DFT results

the gas-phase abstraction Ti(CH3)2Cp2 + O → Ti(CH2)(CH3)Cp2 + OH by ωB97X-D3(BJ) => first product's Hirshfeld charge on titanium 0.31 e, r(O–H) for the bond formed in the second product 0.98 angstrom, MBO(O–H) for the new bond in the second product 0.99, Hirshfeld charge on O in the second product -0.17 e
gas-phase abstraction Ti(CH3CH(CH3)O)4 + H → Ti(CH3CH(CH2)O)(CH3CH(CH3)O)3 + H2 by ωB97X-D3(BJ) => first product's Hirshfeld charge on titanium 0.60 e, H–H bond distance (new bond, second product) 0.76 angstrom, Mayer bond order of the new H-H bond in the second product 1.00